DFT results

ωB97M-V//r2SCAN+rVV10 predicts that the reaction [CHO2]* + HfCl4 → Cl* + [CHO2]HfCl3* at a full inhibitor layer of HCOOH (bound by HCOOH + OH* → CHO2* + H2O; 6.7 per nm²) on amorphous HfO₂ with 6.7 OH per 100 Å² of surface (1.19 nm² of surface per supercell) (remark: not checked against measurements; in the adsorbed product the ligand only bridges to the surface; one patch of a glass that a learned potential made) has a reaction energy (from the separated reactants to the adsorbed products) of -1.49 eV.
transition-state theory on optB88-vdW//r2SCAN+rVV10 gives the reaction Mo(CO)6 → MoC6O6* (in which its C bonds to the surface's N) on clean (100) surface of TiN (A = 1.16 nm², P = 10 Pa) (remark: r2SCAN+rVV10 missed its lab check on sticking probabilities; with estimated vibrations) a log10 of the rate constant of the reaction from the adsorbed state in s⁻¹ (250 °C) of 5.8.
transition-state theory on rev-vdW-DF2//r2SCAN+rVV10 gives the reaction Mo(CO)6 → Mo(CO)5* + CO* at a full inhibitor layer of (dimethylamino)dimethyl(octyl)silane (bound by SiMe2(nOct)(NMe2) → SiC11H26N* + CH3*; 1.3 per nm²) on clean (110) surface of tungsten (A = 1.48 nm², P = 10 Pa) (remark: not checked against measurements; from a constrained structure, not a true saddle; the inhibitors move aside, over an unknown barrier; the rate leaves out the wait in a deeper state, so may be far too fast; the top may be a constrained point on the way into the layer; with estimated vibrations) a Arrhenius activation energy of the reaction from the adsorbed state (250 °C) of 0.69 eV, a log10 of the rate constant of the reaction from the adsorbed state in s⁻¹ (250 °C) of 5.4, a log10 of the reverse rate constant in s⁻¹ (250 °C) of -15.6 and a log10 of the reaction probability per collision (250 °C) of -6.7.
transition-state theory on optB88-vdW//r2SCAN+rVV10 gives dimethylbis(methylcyclopentadienyl)hafnium adsorbed on bare Cu(111) (1.48 nm² cell, gas at 10 Pa) (remark: not checked against measurements) a log10 of the equilibrium fractional coverage by the intact molecule, ignoring reactions (250 °C) of -3.6.
transition-state theory on rev-vdW-DF2//r2SCAN+rVV10 predicts that the reaction O-H* + Ru(tmm)(CO)3 → O-Ru(CO)3(tmm·H)* (Ru(tmm)(CO)3 = tricarbonyl(trimethylenemethane)ruthenium) at a full inhibitor layer of butanethiol (bound by BuSH → C4H9S* + H*; 0.7 per nm²) on a-SiO₂ in the dried state (surface concentration of free OH: 1.4/nm²) with Si sites that are strained and exposed (A = 1.45 nm², P = 10 Pa) (remark: not checked against measurements; from a constrained structure, not a true saddle; one patch of a glass that a learned potential made; the product can fall back, so it assumes a further step that takes 1 s; the slab has a lower form; the true top may be higher; with estimated vibrations) has a log10 of the net rate per site in s⁻¹, ignoring competing reactions (150 °C) of -7.1, a log10 of the net rate per site in s⁻¹, ignoring competing reactions (250 °C) of -7.5 and a log10 of the net rate per site in s⁻¹, ignoring competing reactions (350 °C) of -8.5.
transition-state theory on rev-vdW-DF2//r2SCAN+rVV10 gives the reaction O-H* + Hf(NMe2)4 → O-Hf(NMe2)3* + HNMe2 (Hf(NMe2)4 = tetrakis(dimethylamido)hafnium) at a full inhibitor layer of bis(dimethylamino)dimethylsilane (bound by SiMe2(NMe2)2 + H* → SiC4H12N* + C2H7N; 2.0 per nm²), less one molecule per cell, on amorphous MoO3 with 4.1 OH per nm² (a model of molybdenum's native oxide) (1.46 nm² cell, gas at 10 Pa) (remark: not checked against measurements; from a constrained structure, not a true saddle; its electronic state is in doubt; one patch of a glass that a learned potential made; with estimated vibrations) a Arrhenius activation energy of the reaction from the adsorbed state (250 °C) of 0.33 eV, a log10 of the rate constant of the reaction from the adsorbed state in s⁻¹ (250 °C) of 10.4, a log10 of the reverse rate constant in s⁻¹ (250 °C) of 1.6 and a log10 of the reaction probability per collision (250 °C) of 0.0.
r2SCAN+rVV10 gives the reaction CCTBA → C12H9Co2O6* + H* (by C-H scission; CCTBA = dicobalt hexacarbonyl tert-butylacetylene) at a full inhibitor layer of aniline (bound by aniline → C6H6N* + ½ H2; 1.9 per nm²) on clean (0001) surface of ruthenium (1.57 nm² of surface per supercell) (remark: not checked against measurements; other bonds change too; the inhibitors move aside, over an unknown barrier) a reaction energy (from the separated reactants to the adsorbed products) of -4.86 eV.
transition-state theory on HSE06-D3(BJ)//r2SCAN+rVV10 predicts that methoxo(methyl)bis(methylcyclopentadienyl)hafnium adsorbed on Cl/Si(100)-(2×1) at one Cl per dimer atom (1.18 nm² of surface per supercell) (remark: not checked against measurements) has a log10 of the rate constant of molecular desorption in s⁻¹ (150 °C) of 11.5 and a log10 of the rate constant of molecular desorption in s⁻¹ (250 °C) of 12.8.
transition-state theory on HSE06-D3(BJ)//r2SCAN+rVV10 gives the reaction F* + HfCl4 → Cl* + HfFCl3 on a-Al₂O₃ with 7.2 F/nm² (A = 1.11 nm², P = 10 Pa) (remark: r2SCAN+rVV10 missed its lab check on sticking probabilities; a higher saddle may lie on the way; a lower path may exist; includes a rearrangement of the surface; one patch of a glass that a learned potential made; other bonds change too; the saddle may be that of another motion; the slab has a lower form) a log10 of the rate constant of the reaction from the adsorbed state in s⁻¹ (250 °C) of 5.1 and a log10 of the forward rate per site in s⁻¹, ignoring the reverse reaction (250 °C) of 4.1.
rev-vdW-DF2//r2SCAN+rVV10 predicts that an inhibitor layer of trimethoxy(propyl)silane (bound by Si(nPr)(OMe)3 + H* → SiC5H13O2* + CH4O) on OH-covered wurtzite CoO(0001) (5.7 bridging OH/nm²) as a model for the native oxide on Co (1.40 nm² of surface per supercell) (remark: r2SCAN+rVV10 missed its lab check on layers' densities and losses; this method nearly closes the oxide's gap) has a saturation coverage (until sites run out or further molecules gain over 1.0 eV less than the first) of 2.8 molecules per nm².